First-principles data

| formula | space group | functional | result |
|---|---|---|---|
| monoclinic ZnIr2Ca2Ge3 | Cm | DFT-HSE06 | theoretical electronic band gap 0.00 eV |
| tetragonal Co4MgScB4 | P4/mmm | DFT-r2SCAN | Vzz(Sc) -4.45 ×10²¹ V/m²; EFG asymmetry parameter η at the Sc site 0.00; magnitude of e²qQ/h at the Sc site 23.7 MHz; highest ν_NQR(Sc) 5.07 MHz; Vzz(Mg) -1.92 ×10²¹ V/m²; EFG asymmetry parameter η at the Mg site 0.00 |